Calculated properties

Q: What does PBE+D3(BJ) give for S2 Se2 Sn1 Zr1 (space group Pm) (1 + 1 superlattice)?
A: The density is 4.973 g/cm³, the mean distance to the nearest neighbour is 2.585 Å, the lattice constant a is 5.940 Å, the lattice constant b is 3.700 Å, the lattice constant c is 6.565 Å and the β of the conventional cell is 91.41 °.

Q: What does PBE give for Cu1 In1 Ni1 Sb1 (space group Pm) (1 + 1 superlattice)?
A: The density is 8.444 g/cm³, the mean distance to the nearest neighbour is 2.610 Å, the lattice constant a is 5.329 Å, the lattice constant b is 4.038 Å, the lattice constant c is 6.560 Å and the β of the conventional cell is 90.32 °.

Q: What does LDA give for Al1 Ga1 O8 P2 (space group C2) (1 + 1 superlattice)?
A: The density is 2.900 g/cm³, the mean distance to the nearest neighbour is 1.571 Å, the lattice constant a is 6.944 Å, the lattice constant b is 6.928 Å, the lattice constant c is 6.823 Å and the β of the conventional cell is 90.57 °.

Q: What does PBEsol give for Ba1 P2 Pt2 Sr1 (space group P3̄m1)?
A: The density is 8.291 g/cm³, the mean distance to the nearest neighbour is 2.682 Å, the lattice constant a is 4.099 Å, the lattice constant c is 9.319 Å and the mean distance from P to its 3 nearest neighbours is 2.367 Å.

Q: What does PBEsol give for Bi1 Ni3 Sb1 Sn2 (space group Cm) (1 + 1 superlattice)?
A: The density is 9.619 g/cm³, the mean distance to the nearest neighbour is 2.592 Å, the lattice constant a is 12.26 Å, the lattice constant b is 4.057 Å, the lattice constant c is 5.365 Å and the β of the conventional cell is 105.7 °.

Experimentally, Pt (cubic, Fm-3m) has a density of 21450 kg/m³ (293 K).
Task: estimate the PBE result for Pt (space group P6₃/mmc).
Answer: density 20.68 g/cm³, mean distance to the nearest neighbour 2.781 Å, lattice constant a 2.781 Å, lattice constant c 9.359 Å and mean distance from Pt to its 12 nearest neighbours 2.809 Å

Task: estimate the PBEsol result for ordered Ba₀.₅Sr₀.₅Al₄ (space group P4/nmm) (2 + 2 superlattice).
Answer: density 3.267 g/cm³, mean distance to the nearest neighbour 2.812 Å, lattice constant a 4.465 Å, lattice constant c 22.48 Å, mean distance from Ba to its 16 nearest neighbours 3.519 Å and mean distance from Sr to its 16 nearest neighbours 3.491 Å

Q: What does r2SCAN give for ordered AlSb₀.₂₅As₀.₇₅ (space group P3m1)?
A: The density is 3.858 g/cm³, the mean distance to the nearest neighbour is 2.486 Å, the lattice constant a is 4.091 Å, the lattice constant c is 13.49 Å and the mean distance from Al to its 4 nearest neighbours is 2.515 Å.

Q: What does PBE give for C2 Nb2 S1 Ta2 Te1 (space group Pmn2₁) (2 + 2 superlattice)?
A: The density is 10.15 g/cm³, the mean distance to the nearest neighbour is 2.386 Å, the lattice constant a is 3.132 Å, the lattice constant b is 6.608 Å, the lattice constant c is 11.56 Å and the mean distance from Te to its 6 nearest neighbours is 2.699 Å.

Q: What does rev-vdW-DF2 give for Mn2 S2 Se1 Te1 (space group P2/m) (2 + 2 superlattice)?
A: The density is 5.301 g/cm³, the mean distance to the nearest neighbour is 2.398 Å, the lattice constant a is 5.968 Å, the lattice constant b is 3.383 Å, the lattice constant c is 11.82 Å and the β of the conventional cell is 91.97 °.

Q: What does PBE give for Ge2 Mo1 Si2 W1 (space group P4mm) (2 + 2 superlattice)?
A: The density is 9.174 g/cm³, the mean distance to the nearest neighbour is 2.642 Å, the lattice constant a is 3.283 Å, the lattice constant c is 16.16 Å, the mean distance from Mo to its 10 nearest neighbours is 2.678 Å and the mean distance from W to its 10 nearest neighbours is 2.683 Å.

Task: estimate the PBE result for NaLiNb2O6 (space group R3) (2 + 2 superlattice).
Answer: density 4.417 g/cm³, mean distance to the nearest neighbour 1.961 Å, lattice constant a 5.387 Å, lattice constant c 27.97 Å, mean distance from Li to its 6 nearest neighbours 2.248 Å and mean distance from Na to its 6 nearest neighbours 2.407 Å

Task: estimate the r2SCAN result for ordered GaSb₀.₇₅P₀.₂₅ (space group P4̄3m).
Answer: density 5.291 g/cm³, mean distance to the nearest neighbour 2.512 Å, lattice constant a 5.962 Å and mean distance from Ga to its 4 nearest neighbours 2.584 Å

Q: What does PBEsol give for HfVAl2Sb2 (space group F222)?
A: The density is 7.918 g/cm³, the mean distance to the nearest neighbour is 2.761 Å, the lattice constant a is 5.286 Å, the lattice constant b is 9.018 Å, the lattice constant c is 9.272 Å and the mean distance from Hf to its 10 nearest neighbours is 2.917 Å.

Q: What does PBE+D3(BJ) give for WSeS (space group R3m) (4 + 4 superlattice)?
A: The density is 8.770 g/cm³, the mean distance to the nearest neighbour is 2.460 Å, the lattice constant a is 3.218 Å, the lattice constant c is 74.71 Å, the mean distance from S to its 3 nearest neighbours is 2.415 Å and the mean distance from Se to its 3 nearest neighbours is 2.525 Å.

Task: estimate the PBE result for Cl6 Cs2 In1 Tl1 (space group R3m) (2 + 2 superlattice).
Answer: density 3.713 g/cm³, mean distance to the nearest neighbour 2.881 Å, lattice constant a 7.761 Å, lattice constant c 41.03 Å, mean distance from Tl to its 6 nearest neighbours 3.044 Å and mean distance from In to its 6 nearest neighbours 2.605 Å